First-principles data

Compound & Space group & Case & Functional & Density of states within about 0.2 eV of the Fermi energy [states/eV per atom] \\
\hline
AgAl & R-3m & (11-20) surface, 10.4 Å film & r2SCAN+SOC & 0.379 \\